Calculated properties

| Crystal | Space group | System | Functional | Result |
|---|---|---|---|---|
| ordered MgP₀.₅As₁.₅ | Cmc2₁ | - | PET-OMAD-S (machine-learned potential) | V/N 24.2 Å3/atom |
| SrAg5 | P6/mmm | +1.5% biaxial strain in the (11-20) plane | PBEsol | lowest ω_opt(Γ) (< 0 if imaginary) 46.36 cm-1 |